- Ti2Os (P-3m1, no. 164): DFT-PBEsol polycrystalline shear wave velocity 2.687 km/s, ΘD (elastic) 365.1 K